maximum microcline (AlKSi3O8), (-111) surface plane by r²SCAN → ionization energy 6.0 eV
CuCdGaS3 (space group Cm), (010) surface by r2SCAN+rVV10 → ionization energy 5.4 eV
tetragonal CdCu2SiS4 (space group I-42m, No. 121), (001) surface plane by r²SCAN → ionization energy 5.1 eV
Li4Ba3As4 (space group Immm), (110) surface by r2SCAN+rVV10 → ionization energy 2.5 eV